Task: estimate the DFT-r2SCAN result for Mn2NiN [P63/mmc, hexagonal].
Answer: formation energy -0.33 eV per atom

Q: What does DFT-r2SCAN give for iron-57 Mössbauer spectra of SrFe2AmO6 [Pmn21, orthorhombic]?
A: The spin moment in atomic sphere (Fe) is 3.72 μB.